Formula  Case  Theory  Remark  Result
S_As at the Au(001)/GaAs(001) interface  1.56×10¹⁴ atoms/cm²  DFT (r2SCAN)  a lone dopant may differ; an idealized interface; this method failed its lab check on Si and Ge  energy difference ΔE (As site in the bulk-like region of GaAs minus main interfacial site) 0.92 eV; relative energy when substituting for As in the 8th GaAs atomic layer (main interface site = 0) 0.73 eV; E(As site, 4th atomic layer of GaAs) − E(main interface site) 0.31 eV; E_rel (As site, GaAs atomic layer 2, main interface site = 0) 0.00 eV
MgB2 on top of Ge(001)  -  r²SCAN with HSE06 band edges  this method failed its lab check  electron injection barrier 0.30 eV; hole injection barrier 0.36 eV
1L-MoS2 in contact with Ru(10-10)  -  r²SCAN+rVV10  -  ideal work of separation (unrelaxed) 1.881 J m-2; interfacial spacing 2.183 Å; contact work function 4.826 eV; VL shift on addition of the two-dimensional layer 0.155 eV
Pm-3m NiAl(110) on C2/m ZnV2O6(001)  -  r²SCAN+rVV10  -  minimum atom–atom distance between film and substrate 1.81 Å; interfacial dipole energy 0.28 eV
NiAl on top of N-terminated diamond(111)  -  r²SCAN with HSE06 band edges  this method failed its lab check  electron injection barrier 0.91 eV; hole injection barrier 4.39 eV
fcc Cu(100) on orthorhombic BaTiO3(100)  -  r²SCAN+rVV10  -  minimum atom–atom distance between film and substrate 2.03 Å; interfacial dipole energy 0.40 eV
IrSi on top of Si(110), with segregated Pt  -  r²SCAN with HSE06 band edges  this method failed its lab check  electron injection barrier 0.69 eV; hole injection barrier 0.43 eV
In0.5625Al0.4375As/AlAs0.3125Sb0.6875 on InP(001)  -  HSE06 + spin-orbit coupling  -  conduction band offset ΔEc (positive if lower in the first layer) 0.472 eV; valence band offset ΔEv (positive if lower in the second layer) -0.441 eV; computed Eg(first layer) 1.293 eV; computed Eg(second layer) 1.324 eV
interface between NbTc and HfO2  -  DFT (r2SCAN)  a learned potential made the glass  workfunction of the detached gate metal 3.969 eV; work of separation W_sep without relaxation 2.851 J m-2
P4/nmm SnO(001) on Fm-3m GeTe(100)  -  r²SCAN+rVV10 with HSE06 band edges  -  valence band offset ΔEv (positive if lower in the substrate) -0.21 eV; conduction band offset ΔEc (positive if lower in the substrate) -0.25 eV
Pm-3m RuAl(110) on P-62m SrP(10-10)  -  r²SCAN+rVV10  -  minimum atom–atom distance between film and substrate 2.36 Å; interfacial dipole energy 2.34 eV
cubic BeS(110) covered by rhombohedral BaTiO3(11-20)  -  r²SCAN+rVV10 with HSE06 band edges  -  valence band offset ΔEv (positive if lower in the substrate) -1.97 eV; conduction band offset ΔEc (positive if lower in the substrate) -2.38 eV
I4/mmm SnF4(001) on I-42m Cu2CdGeTe4(001)  -  r²SCAN+rVV10 with HSE06 band edges  -  valence band offset ΔEv (positive if lower in the substrate) -5.98 eV; conduction band offset ΔEc (positive if lower in the substrate) -0.96 eV
Ca5Si3 on Si(110), with segregated Ga  -  DFT (r2SCAN)  -  interfacial energy 0.43 J m-2
tetragonal Sn(101) on tetragonal Cu2CdGeSe4(103)  -  r²SCAN+rVV10  this method failed a lab check: work of separation  work of separation W_sep 0.76 J m-2
P4132 Mo3Al2C(110) on F-43m CdS(110)  -  r²SCAN+rVV10  this method failed a lab check: work of separation  work of separation W_sep 1.60 J m-2
cubic Yb(100) on cubic CaO(100)  -  r²SCAN+rVV10  -  minimum atom–atom distance between film and substrate 2.45 Å; interfacial dipole energy 2.35 eV
interface of InAlAs (31.25% In) with InAsP (56.25% P) on In0.875Al0.125P(001)  -  HSE06 + spin-orbit coupling  -  conduction band offset ΔEc (positive if lower in the first layer) -0.730 eV; valence band offset ΔEv (positive if lower in the second layer) -0.184 eV; computed Eg(first layer) 1.816 eV; computed Eg(second layer) 0.902 eV
trigonal Sb2Te(0001) on δ-Ni2Si(101)  -  r²SCAN+rVV10  -  work of separation W_sep 1.46 J m-2; minimum atom–atom distance between film and substrate 2.45 Å; V_CPD -0.79 eV
tetragonal Ti2N(110) on tetragonal BaS3(100)  -  r²SCAN+rVV10  this method failed a lab check: work of separation  work of separation W_sep 5.12 J m-2
hexagonal Ru7B3(0001) on cubic CuCl(111)A  -  r²SCAN+rVV10  -  minimum atom–atom distance between film and substrate 2.19 Å; interfacial dipole energy 0.24 eV
La0.7Al0.3O0.91N0.39/Ge insulator-semiconductor interface  -  dielectric-dependent PBE0  a learned potential made the glass; this method failed its lab check  computed forbidden gap width of the dielectric 3.616 eV
crystalline Nb3ZrN4 on amorphous Al2O3 with 4.5 O/nm² between them  -  DFT (r2SCAN)  a learned potential made the glass; this method failed its lab check  EWF 4.738 eV
Si0.9P0.1O2.05/4H-SiC insulator-semiconductor interface  -  r²SCAN with hybrid band edges  a learned potential made the glass  valence band discontinuity (hole barrier) 3.191 eV